Calculated properties

According to r2SCAN, the (100) facet of GaIn2Te2Se in I4mm, No. 107 (4.2 Å film) has a density of electronic states g(E) within roughly 0.2 eV on either side of the Fermi level of 0.453 states/eV per atom.
At the PBEsol+DMFT level, the (010) facet of CrNa2F4 in P2_1/c, No. 14 (9.4 Å film) shows a largest persistent d-electron local moment in the paramagnet of 3.922 Bohr magnetons and a largest instantaneous d-shell magnetic moment of 3.950 Bohr magnetons.
According to HSE06, the (101) surface of PdAgSn4 in P4/mmm (11.4 Å film) has a calculated energy gap of 0.00 eV.
According to r2SCAN, CuLaO3 in Ama2, No. 40 has an a-axis lattice constant of 5.424 Å, a b-axis lattice constant of 12.74 Å and a lattice parameter c of 4.024 Å.
According to PBEsol, the (101) facet of ScSrAs in P4/nmm, No. 129 (11.6 Å film) has a surface formation energy of 0.79 J/m².
At the r2SCAN level, the point defect Ni_Cu in Ga5Cu2Ba in Immm, No. 71 (1 in 8) shows a density of electronic states g(E) within roughly 0.4 eV on either side of the Fermi level of 0.308 states/eV per atom.
At the AM05 level, the point defect V_Zr^× (13-fold site) in PtZr2Mg in P4mm, No. 99 (32-atom cell, from the pure elements) (remark: doubtful: it includes the strain energy of another functional's geometry) shows an E_f of 3.69 eV.
According to r2SCAN+rVV10, the point defect Cr_Al (6-fold site) in sillimanite (Al2SiO5) in Pnma, No. 62 (1 in 8) has a net magnetic moment of the simulation cell (spin only) of 3 Bohr magnetons and a maximum spin magnetic moment on a single atom of 2.550 Bohr magnetons.
At the PET-OMat-S (machine-learned potential) level, the (110) facet of MnMoV2 in Fm-3m, No. 225 (4.2 Å film) shows a surface formation energy of 2.64 J/m².
At the BEEF-vdW level, the (101) facet of Fe2MnF8 in I-42m, No. 121 (8.7 Å film) (remark: not the ground state) shows a density of electronic states g(E) within roughly 0.2 eV on either side of the Fermi level of 0.397 states/eV per atom, a spin polarization around the Fermi energy of -12.65 % and a maximum spin magnetic moment on a single atom of 4.544 Bohr magnetons.
At the PBEsol level, the (11-20) facet of GaBaGeH in P3m1, No. 156 (4.3 Å film) shows an electron affinity χ of 3.11 eV.
At the MS-B86bl level, the (11-20) facet of Ni2LaMgSi2 in P-3m1, No. 164 (8.2 Å film) shows an electron work function of 3.66 eV.
According to r2SCAN, MnCaF6 in P312, No. 149 has an a-axis lattice constant of 5.074 Å and a lattice parameter c of 4.844 Å.
According to PBEsol, Zn2HgBiI3 in Pm has a formation energy per atom of -0.36 eV per atom.
At the optB86b-vdW level, SnPt5 in Cmmm, No. 65 shows a density of electronic states g(E) within roughly 0.2 eV on either side of the Fermi level of 0.894 states/eV per atom.
According to HSE06, the (010) surface of TiSn2 in Fddd (4.8 Å film) has a density of electronic states g(E) within roughly 0.2 eV on either side of the Fermi level of 0.330 states/eV per atom.
At the r2SCAN level, Cd substituting for Zn (site 1 of 2) in Zn3V2O8 in Cmce (1 in 6) shows an a-axis lattice constant of 6.173 Å, a b-axis lattice constant of 11.51 Å, a lattice parameter c of 8.367 Å, a mean dopant–neighbour distance over the 6 closest atoms of 2.236 Å and a ΔV_atom/V_atom of 3.288 %.
At the HISS level, FeUSi in Pnma, No. 62 shows a density of electronic states g(E) within roughly 0.4 eV on either side of the Fermi level of 0.186 states/eV per atom.
According to PET-OMat-S+D3(BJ) (machine-learned potential), a sheet of TiSn4S9Se in Cm (2 layers) has an energy of cleavage of 0.35 J/m².
According to r2SCAN+D3(BJ)-ATM, ZrSeTe in Cm, No. 8 has a density of electronic states g(E) within roughly 0.4 eV on either side of the Fermi level of 0.175 states/eV per atom.
At the SCAN+rVV10 level, the point defect Sn_Al in Al2Pt4ScY in P-6m2, No. 187 (1 in 8) (remark: doubtful: it includes the strain energy of another functional's geometry) shows a substitution energy E_sub of 1.24 eV.
According to EAM (force field), the (100) surface of PdNiAu6 in I4/mmm (10.1 Å film) has a surface formation energy of 1.15 J/m².
According to r2SCAN+rVV10, CrTi3Cu2S8 in R-3m, No. 166 (remark: not the ground state; doubtful) has a spin polarization around the Fermi energy of -19.69 %.
At the HSE12s level, the point defect Zn_Pt (site 1 of 3) in Ga3Pt4Ba2Sb in C222, No. 21 (1 in 12) shows a density of electronic states g(E) within roughly 0.4 eV on either side of the Fermi level of 0.334 states/eV per atom.
According to HISS, the (101) surface of Ta5Mo4Pt in P4/mmm (9.5 Å film) (remark: doubtful: it includes the strain energy of another functional's geometry) has a surface formation energy of 3.42 J/m².
According to r2SCAN+D3(BJ), a freestanding sheet of SbSeCl in P6_3mc, No. 186 (2 layers) (remark: doubtful) has an ionisation energy of 6.84 eV.
According to PBEsol, the (010) facet of In2ZnBa5 in Pbam, No. 55 (21.2 Å film) has a calculated energy gap of 0.00 eV.
At the OFR2 level, Pb4S7O in R3, No. 146 (remark: doubtful: it includes the strain energy of another functional's geometry) shows a formation energy per atom of -0.36 eV per atom.
According to HSE06, As substituting for Mg in AlB2-type MgB2 in P6/mmm (1 in 18) has a density of electronic states g(E) within roughly 0.4 eV on either side of the Fermi level of 0.182 states/eV per atom.
At the r2SCAN level, the point defect Sn_Ga in Ga2S2Se in I4_1md, No. 109 (1 in 12) shows a substitution energy E_sub of 1.88 eV.
At the HSE12 level, the (100) facet of In2STe2 in Imm2, No. 44 (4.4 Å film) shows an electron affinity χ of 3.44 eV.
According to r2SCAN, the point defect Sc_Ti (site 2 of 2) in AlGaRh2Fe2Ti2 in P-4m2, No. 115 (1 in 8) has an a-axis lattice constant of 4.205 Å, a lattice parameter c of 5.943 Å, a mean dopant–neighbour distance over the 8 closest atoms of 2.616 Å and a ΔV_atom/V_atom of 1.011 %.